Computed values

According to RPBE+U, spinel cobalt rhodite (pressure: 4 GPa) has a net moment of 0.43 μB/atom.